Compound; Case; Theory; Remark; Result
bare TiN(100); "reaction [C2HN3]H* + RuO4 → [C2HN3]ORuO2(OH)* at a full inhibitor layer of 1,2,4-triazole (bound by triazole → C2H2N3* + ½ H2; 5.6 per nm²), 1.78 nm² cell, gas at 10 Pa"; transition-state theory on r2SCAN+rVV10; "not checked against measurements; with estimated vibrations"; "log10 of the net rate per site in s⁻¹ at 250 °C, ignoring competing reactions -10.1; log10 of the net rate per site in s⁻¹ at 350 °C, ignoring competing reactions -8.5"
methylated a-SiO2 slab modeling SiOCH, bearing 2.8 Si-CH3 groups and 1.4 OH groups per nm²; reaction O-H* + Ru(EtCp)(dmpd) → O-Ru(dmpd)* + EtCpH (Ru(EtCp)(dmpd) = (2,4-dimethylpentadienyl)(ethylcyclopentadienyl)ruthenium), 1.45 nm² surface unit cell, gas-phase pressure of 10 Pa; transition-state theory on ωB97M-V//r2SCAN+rVV10; "r2SCAN+rVV10 missed its lab check on sticking probabilities; one patch of a glass that a learned potential made; the slab may have a lower form"; log10 k_fwd (k_fwd in s⁻¹, adsorbed reactant) at 250 °C -7.8
Cu (111), bare; "reaction HfCp(NMe2)3 → Hf(C5H5)(NMe2)2* + NMe2* (HfCp(NMe2)3 = (cyclopentadienyl)tris(dimethylamido)hafnium) at a full inhibitor layer of (dimethylamino)dimethyl(octyl)silane (bound by SiMe2(nOct)(NMe2) → SiC12H28N* + ½ H2; 1.3 per nm²), in-plane cell area 1.48 nm²"; rev-vdW-DF2//r2SCAN+rVV10; "not checked against measurements; an unconfirmed saddle"; "ΔETS (vs. separated reactants) 1.79 eV; activation barrier relative to the adsorbed state 2.47 eV; transition-state energy difference between the inhibited and uninhibited surfaces (inhibited − uninhibited, each at its best site) 1.99 eV"
amorphous HfO2 with 6.7 OH/nm²; "reaction O-H* + ZnEt2 → O-ZnEt* + C2H6 (ZnEt2 = diethylzinc) at a full inhibitor layer of aniline (bound by aniline + OH* → C6H6N* + H2O; 4.2 per nm²), in-plane cell area 1.19 nm²"; r2SCAN+rVV10; one patch of a glass that a learned potential made; "Bader charge on the reacting O atom in the transition state -1.30 e; Bader charge on the reacting H atom in the transition state 0.41 e; Bader charge on the reacting Zn atom in the transition state 0.91 e; Bader charge on the reacting C atom in the transition state -0.36 e"
Ru (0001), bare; "reaction C2H5S* + H2O → C2H6S + OH* at a full inhibitor layer of diethyl sulfide (bound by Et2S → C2H5S* + C2H5*; 2.5 per nm²), 1.57 nm² surface unit cell, gas-phase pressure of 10 Pa"; transition-state theory on r2SCAN+rVV10; "this method missed its lab check on layers' densities and losses; the reference surface relaxed to a lower form"; "decadic logarithm of the rate constant for release of the gaseous product from the surface in s⁻¹ at 250 °C 6.1; lg of the reactive collision probability at the surface at 250 °C -16.3"
amorphous Si2N2O with 1.7 NH2, 3.4 OH and 3.4 NH per nm²; reaction Mo(PhEt)2 → Mo(PhEt)* + PhEt (Mo(PhEt)2 = bis(ethylbenzene)molybdenum), 1.18 nm² cell, gas at 10 Pa; transition-state theory on r2SCAN+rVV10; "this method missed its lab check on sticking probabilities; a lower path may exist; a spin crossing wasn't calculated; a structure isn't fully relaxed; crowded by its periodic images; its edge-sharing tetrahedra may be unusually reactive; its electronic state is in doubt; one patch of a glass that a learned potential made; the adsorbed product is no minimum; the products lie above the transition state; the saddle may be that of another motion; the slab has a lower form; with estimated vibrations"; "log10 of the net rate per site in s⁻¹ at 150 °C, ignoring competing reactions -26.1; log10 of the net rate per site in s⁻¹ at 250 °C, ignoring competing reactions -21.5; log10 of the net rate per site in s⁻¹ at 350 °C, ignoring competing reactions -18.4; log10 of the net rate per site in s⁻¹ at 450 °C, ignoring competing reactions -16.1"
amorphous Al2O3 with 7.2 OH/nm²; "reaction O-H* + WOCl4 → O-WOCl3* + HCl at a full inhibitor layer of aniline (bound by aniline + OH* → C6H6N* + H2O; 4.5 per nm²), less one molecule per cell,, in-plane cell area 1.11 nm²"; rev-vdW-DF2//r2SCAN+rVV10; "not checked against measurements; from a constrained structure, not a true saddle; one patch of a glass that a learned potential made; the slab has a lower form; the true top may be higher"; "ΔETS (vs. separated reactants) 1.50 eV; activation barrier relative to the adsorbed state 2.09 eV; transition-state energy difference between the inhibited and uninhibited surfaces (inhibited − uninhibited, each at its best site) 2.58 eV"
Mo (110), bare; "reaction AlCl3 → AlCl2* + Cl* at a full inhibitor layer of butanethiol (bound by BuSH → C4H9S* + ½ H2; 5.9 per nm²), less one molecule per cell,, in-plane cell area 1.54 nm²"; rev-vdW-DF2//r2SCAN+rVV10; "not checked against measurements; the top may be a constrained point on the way into the layer"; "ΔETS (vs. separated reactants) 0.20 eV; transition-state energy difference between the inhibited and uninhibited surfaces (inhibited − uninhibited, each at its best site) 2.63 eV"
amorphous WO3 with 4.1 OH/nm² (model of the native oxide on W); (2,4-dimethylpentadienyl)(ethylcyclopentadienyl)ruthenium adsorbed, in-plane cell area 1.46 nm²; optB88-vdW//r2SCAN+rVV10; "not checked against measurements; one patch of a glass that a learned potential made"; molecular adsorption energy (negative if bound) -1.21 eV
4H-SiC(0001), with one H on each top Si atom; reaction Si-H* + Ru(PhEt)(Et-chd) → Si-Ru(Et-chd)(PhEt·H)* (Ru(PhEt)(Et-chd) = (1-ethyl-1,4-cyclohexadiene)(ethylbenzene)ruthenium), 0.98 nm² cell; r2SCAN+rVV10; on the hexagonally stacked one of this polytype's two terraces; "newly formed H-C bond length in the product 1.20 angstrom; newly formed Ru-Si bond length in the product 2.43 angstrom"
Si0.5Ge0.5(100) with OH on the Si end and H on the Ge end of each dimer, placed on alternate sides of the row; "reaction Ge-H* + Ru(EtCp)2 → Ge-Ru(EtCp)* + EtCpH (Ru(EtCp)2 = bis(ethylcyclopentadienyl)ruthenium) at a full inhibitor layer of (dimethylamino)trimethylsilane (bound by SiMe3(NMe2) + H* → SiC3H9* + C2H7N; 3.3 per nm²), less one molecule per cell,, 1.22 nm² surface unit cell, gas-phase pressure of 10 Pa"; transition-state theory on optB88-vdW//r2SCAN+rVV10; "not checked against measurements; a higher saddle may lie on the way; from a constrained structure, not a true saddle; one random arrangement of the alloy; the separated products may be too high; with estimated vibrations"; "log10 of the net rate per site in s⁻¹ at 150 °C, ignoring competing reactions -30.8; log10 of the net rate per site in s⁻¹ at 250 °C, ignoring competing reactions -25.0; log10 of the net rate per site in s⁻¹ at 350 °C, ignoring competing reactions -21.1"
bare W(110); "HfI4 adsorbed on a full inhibitor layer of butanethiol (bound by BuSH → C4H9S* + ½ H2; 6.1 per nm²), 1.48 nm² cell, gas at 10 Pa"; transition-state theory on r2SCAN+rVV10; "not checked against measurements; with estimated vibrations"; log10(θ) at adsorption-desorption equilibrium for the intact molecule, 250 °C, reactions ignored -10.7
bare Pt(111); "reaction [C4H9O3P]H* + MoCl5 → [C4H9O3P]MoCl4* + HCl at a full inhibitor layer of butylphosphonic acid (bound by BuPO3H2 → PC4H10O3* + ½ H2; 4.8 per nm²), 1.67 nm² cell, gas at 10 Pa"; transition-state theory on optB88-vdW//r2SCAN+rVV10; "not checked against measurements; from a constrained structure, not a true saddle; the products lie above the transition state; with estimated vibrations"; "activation energy of the reaction from the adsorbed state, from the local Arrhenius slope at 400 °C 0.64 eV; log10 k_fwd (k_fwd in s⁻¹, adsorbed reactant) at 400 °C 8.4; lg of the reactive collision probability at the surface at 400 °C -4.8"
hydroxylated rutile SnO2(110) carrying 4.7 terminal OH per nm² and 4.7 bridging OH per nm²; "reaction O-H* + MoCl5 → O-MoCl4* + HCl at a full inhibitor layer of (dimethylamino)trimethylsilane (bound by SiMe3(NMe2) + H* → SiC3H9* + C2H7N; 2.3 per nm²), less one molecule per cell,, in-plane cell area 1.29 nm²"; HSE06-D3(BJ)//r2SCAN+rVV10; "not checked against measurements; sensitive to the slab's thickness"; "ΔETS (vs. separated reactants) -0.75 eV; activation barrier relative to the adsorbed state 0.84 eV; transition-state energy difference between the inhibited and uninhibited surfaces (inhibited − uninhibited, each at its best site) 0.77 eV; energy of the adsorbed products relative to the separated reactants -1.75 eV; reaction energy from the separated reactants to the separated products -1.49 eV"
pristine TiC(100); reaction Ru(dmbd)(CO)3 → Ru(dmbd)(CO)2* + CO* (Ru(dmbd)(CO)3 = tricarbonyl(2,3-dimethylbutadiene)ruthenium), 1.21 nm² surface unit cell, gas-phase pressure of 10 Pa; transition-state theory on r2SCAN+rVV10; "this method missed its lab check on sticking probabilities; the product can fall back, so it assumes a further step that takes 1 s"; "log10 of the net rate per site in s⁻¹ at 150 °C, ignoring competing reactions 0.9; log10 of the net rate per site in s⁻¹ at 250 °C, ignoring competing reactions 2.3; log10 of the net rate per site in s⁻¹ at 350 °C, ignoring competing reactions 1.4; log10 of the net rate per site in s⁻¹ at 450 °C, ignoring competing reactions -0.8"
bare (010) surface plane of NiSi (Pnma indexing, shortest cell edge along b); "reaction [C6H5N]H* + Hf(NMe2)4 → [C6H5N]Hf(NMe2)3* + HNMe2 (Hf(NMe2)4 = tetrakis(dimethylamido)hafnium) at a full inhibitor layer of aniline (bound by aniline → C6H6N* + H*; 2.7 per nm²), in-plane cell area 1.13 nm²"; optB88-vdW//r2SCAN+rVV10; "not checked against measurements; an unconfirmed saddle; other bonds change too; the slab has a lower form"; "ΔETS (vs. separated reactants) 0.05 eV; activation barrier relative to the adsorbed state 1.37 eV"
dimerized Si(100)-(2×1) slab bearing one NH2 per dimer along one side of the row and one H per dimer along the other; reaction Ru(tmm)(CO)3 → Ru(tmm)(CO)2* + CO (Ru(tmm)(CO)3 = tricarbonyl(trimethylenemethane)ruthenium), 1.18 nm² surface unit cell, gas-phase pressure of 10 Pa; transition-state theory on ωB97M-V//r2SCAN+rVV10; r2SCAN+rVV10 missed its lab check on sticking probabilities; "log10 of the net rate per site in s⁻¹ at 150 °C, ignoring competing reactions -14.2; log10 of the net rate per site in s⁻¹ at 250 °C, ignoring competing reactions -11.5; log10 of the net rate per site in s⁻¹ at 350 °C, ignoring competing reactions -9.6; log10 of the net rate per site in s⁻¹ at 450 °C, ignoring competing reactions -8.2"
amorphous InGaZnO4 with 6.9 OH/nm²; reaction O-H* + Hf(MeCp)2Me(OMe) → O-Hf(MeCp)2(OMe)* + CH4 (Hf(MeCp)2Me(OMe) = methoxo(methyl)bis(methylcyclopentadienyl)hafnium), in-plane cell area 1.16 nm²; ωB97M-V//r2SCAN+rVV10; "not checked against measurements; one patch of a glass that a learned potential made; the slab has a lower form"; "energy of the adsorbed products relative to the separated reactants -2.64 eV; reaction energy from the separated reactants to the separated products -2.51 eV; E_des of the gaseous product 0.13 eV"
disordered RuO2 on Ru(0001) with an OH density of 3.8 nm⁻² (ruthenium native-oxide model); pentakis(dimethylamido)tantalum adsorbed, in-plane cell area 1.57 nm²; transition-state theory on rev-vdW-DF2//r2SCAN+rVV10; "not checked against measurements; its electronic state is in doubt; one patch of a glass that a learned potential made"; "Arrhenius desorption activation energy of the intact molecule at 250 °C 1.88 eV; log10 of the molecular desorption rate constant in s⁻¹ at 150 °C -1.1; log10 of the molecular desorption rate constant in s⁻¹ at 250 °C 3.2; log10 of the molecular desorption rate constant in s⁻¹ at 350 °C 6.1; log10 of the molecular desorption rate constant in s⁻¹ at 450 °C 8.2"
bare Co(0001); "reaction C6H9* + H2O → hexyne + OH* at a full inhibitor layer of 3-hexyne (bound by hexyne → C6H9* + ½ H2; 3.4 per nm²), 1.47 nm² cell"; r2SCAN+rVV10; -; "dTS(H–C) of the bond formed in the reaction 1.41 angstrom; O–H separation at the saddle point for the bond that breaks 1.21 angstrom; smallest of the 7 scissile carbon–cobalt bond distances at the transition state 2.03 angstrom; longest carbon–cobalt distance in the transition state among the 7 such bonds broken in the reaction 2.43 angstrom; lower bound on the magnitude of the imaginary vibrational frequency at the transition state 1321 cm^-1; ΔZPE‡ relative to the separated reactants -0.03 eV"
pristine NiAl(110); reaction MoF6 → MoF5* + F*, in-plane cell area 0.92 nm²; optB88-vdW//r2SCAN+rVV10; "r2SCAN+rVV10 missed its lab check on barriers; a higher saddle may lie on the way; a lower path may exist; other bonds change too"; ΔETS (vs. separated reactants) -2.82 eV